crystal	space group	case	method	remark	result	expt.
HfO4Zr	#7	-0.5% biaxial strain parallel to (001)	DFT-HSE06	-	theoretical energy gap 5.74 eV	-
NaAsNCl	R3m	-	DFT-PBEsol	-	harmonic mean of the directional hole effective masses 0.669 m_0	-
CNi3Si	#63	-	DFT-PBE	-	a 2.739 Å; cell parameter along the b axis 9.875 Å; cell parameter along the c axis 7.521 Å	-
Cd4HgTe6Zn	#6	+2.25% axial strain in the [010] direction	WC	-	theoretical minimum vertical band gap 0.250 eV	-
HgSeSnTe	#187	-	r²SCAN+D3(BJ)	-	formation enthalpy -0.04 eV atom⁻¹	-
HfPb3S9Zr2	#156	-	DFT-PBEsol	-	mean atomic volume 25.2 Å3/atom	-
Cd2SSe	#156	uniaxial ε_[0001] = +3%, ε_⊥ = 0	Stillinger-Weber (force field)	-	energy relative to the unstrained structure 7.962 meV per atom; applied uniaxial stress (σ > 0 for tension) 3.193 GPa	-
GeSn2N4	P21/m	-	HSE06@PBE	-	theoretical minimum vertical band gap 1.817 eV	-
Co2Ni3Cu3	P4mm	+2% biaxial strain in the (110) plane	DFT-PBEsol	doubtful: the average over energy may be far from the value at the Fermi level itself, and can even change the other way	DOS near E_F (about ±0.2 eV) 1.067 states/eV per atom	-
antiperovskite CCo3Mg	-	-	DFT-PBEsol	doubtful: it includes the strain energy of another functional's geometry	formation enthalpy -0.09 eV atom⁻¹	-
Hf	#191	-	DFT (LDA)	-	crystal density 14.37 g/cm3; a 4.854 Å; cell parameter along the c axis 3.033 Å	Hf (α, hexagonal, P63/mmc): density = 13.31 g/cm³ (293 K)
AlN2Ta	#174	-	DFT-PBEsol	-	formation enthalpy -0.88 eV atom⁻¹	-
α-GeTe	-	-0.8% biaxial strain parallel to (11-20)	CHGNet 0.3.0 (machine-learned potential)	without LO-TO splitting	highest-frequency Γ mode without LO–TO splitting 73 cm^-1	unstrained GeTe (rhombohedral, R3m): highest zone-centre phonon = 123 cm⁻¹ (A1 mode, Raman)
Fe3Sn	#225	ferromagnetic configuration	DFT-PBEsol	-	a 5.928 Å; crystal density 9.126 g/cm3; mean nearest-neighbour (NN) spacing 2.567 Å	-
Cr3S4	-	sheet	DFT (LDA)	-	total magnetic moment per atom 1.31 Bohr magnetons per atom	-
PbS6TiV	-	two-dimensional structure	revPBE	-	DOS near E_F (about ±0.2 eV) 0.252 states/eV per atom	-
GeMg4O12Si2Sn	#1	+1% biaxial strain parallel to (100)	DFT-PBEsol	-	longest Si bond length in the first coordination shell 1.676 Å; out-of-plane strain ε_⊥ for the (100) orientation -0.845 %	-
Ca2GeLi	#216	-	MS2	doubtful	average v_F 4.555 10⁵ m/s	-
C6NbTa5	#174	in the Ta5NbN6 lattice	BLYP	-	theoretical energy gap 0.00 eV	-
GaIn3SSe3	#156	+1.2% biaxial strain parallel to (0001)	PET-OMat-S+D3(BJ) (machine-learned potential)	-	lowest q = 0 optical phonon frequency ν_opt (minus sign if imaginary) 18.14 cm^-1	-
Ce3O8Zr	#15	-	DFT-PBEsol	doubtful	electron band mass 7.30 m_0	-
Sc3InN4	Cmmm	-	PET-MAD-S 1.6+D3(BJ) (machine-learned potential)	-	lowest q = 0 optical phonon frequency ν_opt (minus sign if imaginary) 152.8 cm^-1	-
cubic O2Ti	#225	-	HSEsol	-	theoretical minimum vertical band gap 3.206 eV	O2Ti (anatase, I41/amd): smallest direct gap = 3.5 eV
CuMgN	#216	-	DFT-PBEsol	-	formation enthalpy -0.06 eV atom⁻¹	-
KMgYN2	P-4m2	at 2 GPa	DFT-PBEsol	-	electron band mass 0.33 m_0	-
CoIr2Ni5Si8	#6	+4.5% biaxial strain parallel to (001)	DFT-PBE	-	mean atomic volume 13.4 Å3/atom	-
PbTiN2	P4/nmm	-3.6% biaxial strain in the (100) plane	DFT-PBEsol	-	energy relative to the unstrained structure 23.79 meV per atom; ⟨σ_∥⟩ (tension positive) -8.294 GPa	-
marcasite-type FeSe2	#58	+3% axial strain in the [001] direction	DFT-HSE06	doubtful	theoretical minimum vertical band gap 2.218 eV	-
C2NbTa	#187	-	PW91	-	mean atomic volume 11.6 Å3/atom	-
AlC3Hf2W2	#164	-	SevenNet-l3i5 (machine-learned potential)	-	lowest q = 0 optical phonon frequency ν_opt (minus sign if imaginary) -171.7 cm^-1	-
Rb2PdC2	P-3m1	-	DFT-PBEsol	-	Voigt–Reuss–Hill shear modulus 14.88 GPa; polycrystalline Young's modulus (Hill) 39.12 GPa; elastic stiffness coefficient c11 35.96 GPa; elastic stiffness coefficient c12 17.38 GPa; elastic stiffness coefficient c13 10.21 GPa	-
Al4NP3	#215	-	DFT-PBE	-	mean atomic volume 17.7 Å3/atom	-